Computed values

Within GGA-PBEsol, Pt$_{12}$CuNi$_{2}$ [I4/m, No. 87] is found to have a formation energy of -0.04 eV/atom.